DFT results

formula; space group; system; functional; half the trace of the surface stress tensor (tensile positive) [N/m]
rhodium(III) oxide(II); -; (001) slab, terminated by a half-occupied layer of O, with O and Rh beneath; r2SCAN; 2.5
LaNi2B2C (lanthanum nickel borocarbide); I4/mmm; (101) slab, terminated by a half-occupied layer of La, with Ni beneath; r2SCAN; 0.9
MgAl2; I4_1/amd; (101) slab, Al-terminated, with Al, Al and Mg beneath; r2SCAN; 1.3
ScMg3Au2; Pmc2_1; (010) slab, Mg-terminated, with Au beneath; r2SCAN; -0.7